1. tetragonal Zr₃TiO₈ in P4̄m2, #115: GGA-PBEsol formation energy -3.38 eV per atom
2. rhombohedral Ga₅P₂As₂Sb in R3m, #160: LAK (remark: doubtful: it includes the strain energy of another functional's geometry) formation energy -0.41 eV per atom
3. trigonal AlScO₃ in P3m1, #156: MACE-MPA-0 (machine-learned potential) formation energy -3.28 eV per atom
4. cubic Ta₂MoGa in Fm3̄m, #225: PET-MAD-S 1.6 (machine-learned potential) formation energy -0.06 eV per atom
5. monoclinic TaNbN₂ in Cm, #8: LAK (remark: doubtful: it includes the strain energy of another functional's geometry) formation energy -1.20 eV per atom
6. La2AlTaO7 in Cmmm: MACE-MPA-0 (machine-learned potential) formation energy -2.94 eV per atom
7. monoclinic PbTeO₃ in P2₁/m, #11: SevenNet-l3i5 (machine-learned potential) formation energy -1.12 eV per atom
8. L12 Ni3Fe in Pm-3m: GGA-PBEsol formation energy -0.08 eV per atom
9. trigonal AlGa₂N₃ in P3m1, #156: PET-OMat-S (machine-learned potential) formation energy -0.83 eV per atom
10. Zn3Hg3Se2Te4 in P3m1: GGA-PBEsol formation energy -0.28 eV per atom
11. tetragonal Ta₄BC in P4/nbm, #125: PET-OMAD-S (machine-learned potential) formation energy -0.38 eV per atom
12. trigonal Mo₃RuPt₂Si₃ in P3m1, #156: GGA-PBE formation energy -0.14 eV per atom
13. tetragonal FeCoB₂ in I4̄m2, #119: GGA-PBE formation energy -0.38 eV per atom
14. orthorhombic Au₂In in Amm2, #38: GGA-PBE formation energy -0.10 eV per atom
15. tetragonal PbAlAsSe in P4/mmm, #123: r²SCAN formation energy -0.24 eV per atom
16. rhombohedral Al₂PAs in R3m, #160: GGA-PBE formation energy -0.55 eV per atom
17. monoclinic Sr₃CoPtO₆ in Cc, #9: PBE+U formation energy -2.33 eV per atom
18. SnGeSeTe in P4mm: r²SCAN formation energy -0.21 eV per atom
19. rhombohedral MgAl₂HfO₆ in R32, #155: vdW-DF-C09 (remark: doubtful: it includes the strain energy of another functional's geometry) formation energy -3.34 eV per atom
20. TiMoRu3Co3 in P4mm: MACE-MPA-0 (machine-learned potential) formation energy -0.11 eV per atom
21. trigonal Mg₄SnSiO₈ in P3m1, #156: r²SCAN formation energy -2.68 eV per atom
22. Hg5S4Se in Immm: PET-MAD-S 1.6 (machine-learned potential) formation energy -0.09 eV per atom
23. triclinic Zn₄S₂SeTe in P1, #1, ordered P1 structure with 50% unlike-atom pairs: PET-OMat-S (machine-learned potential) formation energy -0.66 eV per atom
24. tetragonal RhCoAl₂ in P4/mmm, #123: GGA-PBE formation energy -0.81 eV per atom